Calculated properties

reaction Ni(CH3C(O)CHC(CH2)O)(acac)* → Ni(acac)* + CH3C(O)CHC(CH2)O* on Si-terminated NiSi2(111), acac: acetylacetonate / rev-vdW-DF2 (remark: the barrier may be far too high, as the path may not begin at the reactant's lowest pose) / Ni-O separation at the saddle point for the dissociating bond: 3.16 Å / transition-state imaginary-mode wavenumber with immobile slab atoms, sign dropped: 42 1/cm / transition-state net Bader charge of the adsorbate: -2.17 e